Simulation summary

Calculations on Ba2CuAuO4 (P4/mmm, No. 123) (-3% biaxial (100) strain at constant perpendicular cell length) with DFT-r2SCAN yield a magnetic moment of 0.05 Bohr magnetons per atom.

With DFT (LDA), we obtain for MnFe7N2 (I4/mmm) (remark: not the ground state) a magnetic moment of 1.90 Bohr magnetons per atom.